Computed values

We ran DFT-r2SCAN on a free-standing (111) nanofilm (thickness 5.12 nm) of cubic Ir (space group Fm$\bar{3}$m, No. 225) (23 atomic layers, 300 K, current along [10-1], by projection on atomic spheres) and found that its proportion of conductance from surface states in the ballistic limit (weight within 5 Å of the surface exceeding 75%) is 0.0 %.
When a free-standing 3.07 nm thick (100) film of CoSi (space group P213) (56 atomic layers, both faces Co/Si-terminated and cut 1.32 Å above the next Co/Si layer, 300 K, current along the less conductive in-plane <100> axis, by projection on atomic spheres) is calculated with DFT-r2SCAN (remark: magnetic here, unlike the bulk, perhaps spuriously; functionals differ widely on its moments), the proportion of conductance from surface states in the ballistic limit (weight within 5 Å of the surface exceeding 75%) is 35 %.